Simulation summary

compound	symmetry	theory	largest atomic moment [μB]	magnetisation [T]	size of the spin polarisation at Fermi level [%]	lead of parallel spins over the best other order [meV per magnetic atom]
MnZrGe	P-62m, No. 189	PBEsol	2.52	0.56	30	6